## InAgSiSe4 (I-4)
DFT (r2SCAN) results
magnetization M: 0.00 Bohr magnetons per atom

## A15 Ta3Si (Pm-3n)
r2SCAN+rVV10 results
magnetization M: 0.00 Bohr magnetons per atom